Q: What does r²SCAN+D4 give for C22H14N2O2S in C2/c (+0.8% biaxial strain in the (100) plane) (remark: doubtful)?
A: The orientationally averaged effective hole mass (harmonic average) is 7.097 m₀.

Q: What does r2SCAN give for Ti2Si (titanium silicide) in I4/mcm?
A: The density of states N(E) averaged over approximately EF ± 0.2 eV is 0.444 states/eV per atom, the Hill-averaged shear modulus GH is 109.9 GPa, the Hill Young's modulus EH is 264.6 GPa, the stiffness matrix element C11 is 258.1 GPa, the stiffness matrix element C12 is 104.1 GPa and the stiffness matrix element C13 is 75.29 GPa.

Task: estimate the r2SCAN result for ordered CaPbSb0.5P0.5As in P1.
Answer: ΔEf -0.46 eV atom⁻¹

Q: What does GLLB-SC give for Ba2CdS3 (barium cadmium sulfide) in Pnma?
A: The calculated bandgap is 3.87 eV.

Q: What does r2SCAN give for the Ta-Mo-Ir-Ni compound Ta2MoIr8Ni in P3m1?
A: The calculated bandgap is 0.00 eV.

Task: estimate the r2SCAN result for cubic double perovskite O6Pb2ScTa.
Answer: orientationally averaged effective hole mass (harmonic average) 0.502 m₀

Task: estimate the r2SCAN result for ordered Ta0.75Nb0.25N in Imm2 (+0.5% biaxial strain in the (010) plane).
Answer: volume per atom 10.9 A^3/atom

Task: estimate the SevenNet-l3i5 (machine-learned potential) result for InO3Si in P-31m.
Answer: ΔEf -1.89 eV atom⁻¹